{"formula": "C6H8Cl2N2Ni", "sg": "P2/c", "case": "6 GPa", "xc": "rVV10", "calculated E_gap [eV]": 0.53}
{"formula": "Li2UO4", "sg": "Cmmm", "experiment": "Li2UO4 (Pnma): formation enthalpy = -1968.2 kJ/mol (298.15 K)", "xc": "GAM", "formation energy from the elements [eV atom⁻¹]": -2.34}